Calculated properties

formula; space group; system; functional; remark; result
the reaction Ta((CH3)3CN)(N(CH3)2)3(g) + 2 SiHCl3(g) → TaSi2(s) + CH3C(CH2)CH3(g) + 2 CH3NCH2(g) + 2 HCN(g) + 3/2 H2(g) + 6 HCl(g); -; -; rev-vdW-DF2; this method missed its lab check, putting depositions too far uphill; "electronic energy of reaction 11.21 eV; Gibbs free energy change at 200 °C for gaseous reactants and products each at 1 bar 3.62 eV; Gibbs free energy change at 300 °C for gaseous reactants and products each at 1 bar 2.27 eV; Gibbs free energy change at 400 °C for gaseous reactants and products each at 1 bar 0.92 eV"
ordered In0.125Al0.875N; Cm; substitutional C on the N site, ordered alloy, Wyckoff position 2a, coordinated by 4 Al at an average distance of 1.92 Å; r²SCAN; this charge state isn't settled; "Q_Bader(C), q = +4 -0.36 e; Q_Bader(C), q = +1 -2.08 e; Q_Bader(C), q = 0 -2.52 e; Q_Bader(C), q = -1 -3.08 e"
amorphous InGaZnO4 (cooled at 270 K/ps); -; In atom (bonded to 4 O at 2.02 to 2.10 Å), defect-free, quenched sample 6; LAK on r2SCAN geometries; "such values missed their lab check, which had only other elements; a learned potential made the glass"; ¹¹⁵In NQCC (C_Q) 214 MHz
amorphous mixed oxide of indium, gallium and zinc in the atomic proportions 2:1:1; -; "In atom (bonded to 5 O; to 4 O without the defect; 2.91 Å from the defect) at an O vacancy holding two H (charge +2; as one H on metal and a hydroxyl; the missing O was bonded to 3 In and 1 Zn; nearest metals Zn at 1.8 Å, In at 2.1 Å, In at 2.4 Å, In at 2.4 Å and Ga at 3.8 Å)"; LAK on r2SCAN geometries; "such values missed their lab check, which had only other elements; a learned potential made the glass"; ¹¹⁵In NQCC (C_Q) 295 MHz
gas-phase dissociative electron attachment e⁻ + Sn(O)Me → SnMe + O⁻; -; -; CCSD(T)//ωB97X-D3(BJ); not checked against measurements; thermochemical threshold at 0 K 2.26 eV
the gas-phase abstraction Ir(EtCp)(cod) + CH3 → Ir(cyclo[CH2CH2CHCHCH2CHCHCH])(EtCp) + CH4; -; cod: 1,5-cyclooctadiene; r2SCAN-D4//ωB97X-D3(BJ); the same calculation in ωB97M-V missed its lab check on activation energies; Δ‡H at 298 K (doublet PES, referenced to separated reactants) 17.2 kJ mol⁻¹
HfO2 (hafnium oxide); -; primary knock-on hafnium atom, monoclinic baddeleyite structure, axes a < b < c, β = 99°, bonded to 7 O, 192-atom cell at 0 K, kicked about 3° off [100], 33° from pointing at a bonded neighbour, on a line that passes 1.1 Å from the O atom 1.7 Å ahead, one trajectory after a recoil of 14.3 eV; RPBE on r2SCAN geometries; not checked against measurements; stored energy of the relaxed damage 2.86 eV
W2C (tungsten carbide); P-31m; vacancy-mediated Ni diffusion, substituting for W, as a complex with a vacant W site; PBEsol on r2SCAN geometries; the same calculation in r2SCAN missed its lab check; activation energy of diffusion at a fixed vacancy concentration 2.55 eV
gaseous GeCp2; -; name: bis(cyclopentadienyl)germanium; PBE0-D3(BJ)//ωB97X-D3(BJ); not checked against measurements; "IE_v 7.74 eV; adiabatic IE to a weakly bound cationic complex of fragments 7.23 eV; adiabatic electron affinity EA_ad (anion undergoes rearrangement) 0.23 eV; vertical photodetachment energy of the anion in its rearranged form 1.29 eV"
β-Si3N4(0001) with mixed NH2 (6.0 per nm²) and NH (6.0 per nm²) termination; -; reaction N-H* + Mo(NtBu)2(NMe2)2 → N-Mo(NtBu)2(NMe2)* + HNMe2 (first ligand exchange), 1.50 nm² surface cell; HSE06-D3(BJ)//r2SCAN+rVV10; "not checked against measurements; includes a rearrangement after desorption"; desorption energy E_des (gaseous product) -0.31 eV
adsorbate-free α-Al2O3(0001); -; ordered monolayer of the alcohol C8H18O (R-OH → RO* + H*, R = octyl, H* on a surface anion), molecules packed at 5.11 per nm², 1 to a cell; BEEF-vdW on rev-vdW-DF2 geometries; "this kind of calculation missed its lab check; such changes were mostly too negative"; change in work function after coating, taken as the vacuum-level step with band bending neglected 1.31 eV
adlayer of CH on silicon-terminated RhSi (011) of MnP prototype (lattice constants b < a < c); -; surface cell area 1.58 nm²; rev-vdW-DF2; "not checked against measurements; the surface itself rearranges"; "mean formation energy per adsorbate at 12.0 per nm², against CH4(g) and H2(g) 2.08 eV; mean formation energy per adsorbate at 12.6 per nm², against CH4(g) and H2(g) 2.18 eV"
Al4Ca intermetallic; I4/mmm; Al excess of 0.2 at.%; r2SCAN + transition-state theory with r2SCAN vibrations; "this method missed its lab check on diffusion in compounds; a lower path may exist"; "E_a(D_f.u., ⊥ c, 300 °C) for net transport of whole formula units, non-tracer 1.84 eV; log10 D of whole formula units (D in cm²/s, net transport, not tracer) at 100 °C, perpendicular to the c axis -31.3; log10 D of whole formula units (D in cm²/s, net transport, not tracer) at 300 °C, perpendicular to the c axis -22.0; log10 D of whole formula units (D in cm²/s, net transport, not tracer) at 400 °C, perpendicular to the c axis -19.7; basal-plane Arrhenius prefactor of the formula-unit diffusivity for net mass transport, non-tracer 1e-06 cm²/s; ΔV* of the net-transport diffusivity of whole formula units (not tracer), in the basal plane 0.93 atomic volumes"
the gas-phase dissociation Ir(SiH3)(CO)⁻ → Ir(CO) + SiH3⁻; -; -; ωB97M-V//ωB97X-D3(BJ); "not checked against measurements; includes a large, rough spin-orbit shift"; fragmentation energy at 0 K 3.46 eV
amorphous In-Ga-Zn oxide (In:Ga:Zn = 3:1:2); -; "O atom (bonded to 1 In and 2 Zn; 3.08 Å from the defect) at an O vacancy holding two H (charge +2; as one H on metal and a hydroxyl; the missing O was bonded to 1 In, 1 Ga and 2 Zn; nearest metals Zn at 1.7 Å, Ga at 2.0 Å, Zn at 2.1 Å, In at 3.0 Å and Ga at 3.4 Å)"; LAK on r2SCAN geometries; "such values missed their lab check; a learned potential made the glass; includes a lasting rearrangement of the glass"; ¹⁷O quadrupolar coupling constant C_Q 4.41 MHz
amorphous In-Ga-Zn oxide (In:Ga:Zn = 4:2:3); -; O atom (bonded to 2 In and 1 Ga at 1.87 to 2.22 Å), defect-free, quenched sample 1; r²SCAN; "such values missed their lab check; a learned potential made the glass"; "¹⁷O quadrupolar coupling constant C_Q 2.15 MHz; EFG tensor asymmetry 0.84"
h-BN (monolayer, free-standing), defect: CH3_N; -; -; rev-vdW-DF2; "the same atoms are lower as another defect; one charge is never the lowest in HSE06 (negative U); the conduction band edge is a weakly bound state; such values missed their lab check"; "(+1/0) donor level below the conduction band 5.46 eV; (0/-1) acceptor level below the conduction band -1.18 eV"
Ru(0001) with a quarter monolayer of atomic oxygen adsorbed at hcp hollows in a (2×2) arrangement; -; "surface Ru atom (bonded to H, O and 9 Ru; 1.1 Å below the adsorbate-free surface's top heavy atom; one of 2 alike) beside reacted SiH2Cl2 (split into ClHSi (on O and Ru), H (on Ru) and Cl (on Ru)), adsorbed at a surface density of 0.99 × 10¹⁴ per cm²"; r2SCAN on r2SCAN+rVV10 geometries; other products may be lower; "ground-state Bader charge of Ru 0.29 e; final-state Bader charge of Ru, including the core-hole charge -0.03 e"
homogeneous gas-phase silylation step SiH2Cl2 + Si2H6 → SiH3SiHCl2 + SiH4; -; -; transition-state theory with Eckart tunneling on r2SCAN-D4//ωB97X-D3(BJ); not checked against measurements; "log₁₀ of the rate coefficient in cm³ molecule⁻¹ s⁻¹ at 100 °C in the high-pressure limit -47.6; log₁₀ of the rate coefficient in cm³ molecule⁻¹ s⁻¹ at 200 °C in the high-pressure limit -40.6; log₁₀ of the rate coefficient in cm³ molecule⁻¹ s⁻¹ at 300 °C in the high-pressure limit -36.0; log₁₀ of the rate coefficient in cm³ molecule⁻¹ s⁻¹ at 400 °C in the high-pressure limit -32.8"
adsorbate-free Si(100) with tilted dimers in a p(2×2) arrangement; -; "gain peak (mostly the antisymmetric deformation of CH3 bonded to N; the 2nd highest in wavenumber of 3 such) in the infrared difference spectrum (after less before, reacting groups only, field normal to the surface, 20 cm-1 line width) of the step Hf(NEtMe)4 → Hf(NEtMe)3* + NEtMe*, cell area 1.2 nm²"; r2SCAN+rVV10; "not checked against measurements; this method's intensities are noisy on Si and Ge, and weak ones by twofold or more; the product may have lower forms"; increase in infrared intensity per cell (equivalent single line of the same height) 9.4 km/mol
amorphous In-Zn-O with In:Zn = 1:3; -; "O atom (bonded to 1 In and 4 Zn; to 1 In and 3 Zn without the defect; 3.57 Å from the defect) at an O vacancy holding two H (charge +2; as one H on metal and a hydroxyl; the missing O was bonded to 2 In and 2 Zn; nearest metals Zn at 1.8 Å, Zn at 2.3 Å, In at 2.5 Å, In at 2.6 Å and Zn at 2.8 Å)"; r²SCAN; "such values missed their lab check; a learned potential made the glass"; "¹⁷O quadrupolar coupling constant C_Q 1.41 MHz; EFG tensor asymmetry 0.86"
monoclinic Ga2O3; -; N in an interstitial position, charge +2, spin 1/2, about C1 symmetry, nucleus: Ga with 4 O at 1.83 to 1.89 Å, 2.86 Å from the atom with the most spin; r2SCAN on HSE06 geometries; "the isotropic part lacks core polarization; in a test radical the isotropic part was over 25% off the all-electron value"; "A_iso(⁶⁹Ga) -7.83 MHz; b(⁶⁹Ga) (axial hf term, A∥ = a + 2b) 0.94 MHz"
baddeleyite (ZrO2); -; C in an interstitial position, ground-state configuration in each charge state; HSE; not checked against measurements; "trace of the relaxation volume tensor for q = +2, E_F at the VBM 5.9 Å3; trace of the relaxation volume tensor for q = +2, E_F at the CBM 4.7 Å3; formation energy shift per percent of tensile biaxial (001) strain, q = +2, at E_F = E_V -104 meV/%; dE_f/dε (uniaxial stress ∥ [100], tensile ε > 0, q = +2, E_F = E_VBM) 7 meV/%"
gaseous CoOI; -; name: iodooxocobalt; PBE0-D3(BJ)//ωB97X-D3(BJ); not checked against measurements; "adiabatic ionization energy (rearranged cation) 9.40 eV; adiabatic electron affinity EA_ad 2.75 eV"